First-principles data

Calculations on zirconium substituting for tantalum in monoclinic lanthanum orthotantalate (P21/c) with r2SCAN, against HSE06's band edges yield a position of the defect's donor level below E_CBM of 3.92 eV, an acceptor charge transition level referenced to the VBM of 1.10 eV and an energy separation between the deepest defect level and the nearest band edge of 1.10 eV.
Calculations on Bi2SbSe(01-15) surface (R-3m) with r2SCAN+rVV10 yield a workfunction of 4.55 eV.
Calculations on SrMgSi (Pnma) with the study of doping limits (r2SCAN, against HSE06's band edges) yield an n-type Fermi-level limit below EC of -0.59 eV and an EF − EV at the p-type doping limit of -0.65 eV.
Calculations on a neutral tellurium-site vacancy in Ba2GeTe2Se2 (P21/m) with r2SCAN+rVV10 yield a total magnetic moment change ΔM upon vacancy formation of 0.00 μB.
Calculations on chalcopyrite CdSnP2 (I-42d) (elements: metals) with HSE06 hybrid DFT yield a lowest formation energy of an AB + BA antisite defect pair of 1.01 eV.
Calculations on SrLa2SnO6 (R-3) with r2SCAN+U, at the ground state's structure yield an estimated energy of the trivalent cerium 5d state below the bottom of the conduction band of 0.15 eV.
Calculations on Cu2ZnSiTeSe3 (Cm) with HSE06 hybrid DFT yield a calculated band gap Eg of 1.34 eV.
With r2SCAN meta-GGA, we obtain for Mn6Ga2C (Fm-3m) a magnetic moment of 0.00 μB/atom.